Cu3NiPt (Imm2), (110)-oriented surface, film thickness 6.3 Å
functional: r²SCAN
WF: 5.11 eV

TaNb3C2 (Pmn21), (100) surface, 4.6 Å film
functional: PBEsol
average DOS within approximately ±0.2 eV of the Fermi level: 0.593 states/eV per atom

ZnAg2GeSe4 (I-4), Cl_Se, 1 out of 16
functional: HSE06
a-axis lattice constant: 6.015 Å
c lattice constant: 11.24 Å
average distance from the impurity site to the 4 nearest atoms: 2.721 Å
relative change in mean atomic volume: 1.079 %

Nd2O2S (P-3m1)
functional: MS0
magnetic moment: 1.20 μB/atom

Zn2CdS3 (Imm2), Ag_Cd, 1 out of 5
functional: PBEsol
substitution energy E_sub: 1.87 eV

ordered Hf0.75Zr0.25S1.75Se0.25 (P3m1), V_S^0 (site 3 of 7), 36 atoms per supercell
functional: rVV10
remark: doubtful: the moment doesn't fit the electron count, so bands are partly filled on this k-mesh
M_tot per cell: 1.557 μB
largest atomic spin magnetic moment: 0.245 μB

PtZrSe2Te2 (P-3m1), V_Te^0, 24 atoms per supercell
functional: HISS
average DOS within approximately ±0.4 eV of the Fermi level: 0.252 states/eV per atom

ordered Y4Ge2.5Sn0.5 (I-4), V_Ge^0 (site 1 of 2), relative to the pure elements, supercell of 28 atoms
functional: PBEsol
E_f: 3.17 eV

AlRu4Ta3 (R-3m)
functional: PBEsol
ΔH_f: -0.49 eV/atom

Pt5CoSc3La6 (C2/m), widely separated impurity pair
functional: PBEsol
average DOS within approximately ±0.4 eV of the Fermi level: 0.988 states/eV per atom
energy of the pair relative to the two isolated defects: -0.003 eV

Al2Zn9Sc3 (C2/m), V_Zn^0 (5-fold site), 28 atoms per supercell
functional: PBEsol
average DOS within approximately ±0.4 eV of the Fermi level: 0.527 states/eV per atom

NiRb2H4 (I4/mmm)
functional: LDA
remark: doubtful: it includes the strain energy of another functional's geometry
ΔH_f: -0.27 eV/atom

Mn2PbBr6 (C2/m), atomically thin sheet, 1-layer
functional: SevenNet-0+D3(BJ) (machine-learned potential)
cleaving energy: 0.19 J m⁻²

SnGe8Si3 (Pm), neutral Si vacancy (site 3 of 3), 24-atom cell, from the pure elements
functional: TPSS
remark: doubtful: it includes the strain energy of another functional's geometry
E_f: 1.83 eV

Cd3S2Se (Cc), (010)-oriented surface, film thickness 10.9 Å
functional: TM
remark: doubtful: it includes the strain energy of another functional's geometry
surface energy σ: 0.38 J m⁻²

Au2RuZr (P4/mmm), V_Ru^0, relative to the pure elements, supercell of 32 atoms
functional: WC
remark: doubtful: it includes the strain energy of another functional's geometry
E_f: 1.80 eV

La5RuSn2 (Pbam), (010) surface, 18.7 Å film
functional: r2SCAN+D3(BJ)+SOC
remark: doubtful: it includes the strain energy of another functional's geometry
surface energy σ: 1.03 J m⁻²

YAl (Pm-3m)
functional: PBEsol
average DOS within approximately ±0.4 eV of the Fermi level: 0.426 states/eV per atom
G_Hill: 39.12 GPa
isotropic Young's modulus in the Voigt–Reuss–Hill (VRH) scheme: 98.54 GPa
elastic constant C11: 88.91 GPa
elastic constant C12: 57.94 GPa
elastic constant C44: 71.40 GPa

CdCu2SiS4 (Pmn2_1), Hf_Cu, 1 out of 8
functional: SOGGA11
remark: doubtful: it includes the strain energy of another functional's geometry
substitution energy E_sub: 1.03 eV

Ga2Pt2Ba (P4/nmm)
functional: HSE06
theoretical band-gap energy: 0.00 eV

SrMgAlSn2 (I-4m2), Bi substituting for Sn, 1 in 10
functional: PBEsol
average DOS within approximately ±0.4 eV of the Fermi level: 0.364 states/eV per atom

CrTi3C4 (R-3m)
functional: HISS
average DOS within approximately ±0.4 eV of the Fermi level: 0.186 states/eV per atom
DOS spin polarization near E_F: 57.16 %
largest atomic spin magnetic moment: 2.361 μB

AlCuAgTi (F-43m)
functional: r²SCAN
a-axis lattice constant: 6.213 Å
volumetric mass density: 6.819 g cm⁻³
average nearest-neighbor distance: 2.691 Å
Al–neighbour distance averaged over the 8 closest atoms: 2.691 Å

ZrYHCl (R3m), Sc_Y, 1 out of 7
functional: r²SCAN
a-axis lattice constant: 3.519 Å
c lattice constant: 22.04 Å
average distance from the impurity site to the 3 nearest atoms: 2.728 Å
relative change in mean atomic volume: -1.522 %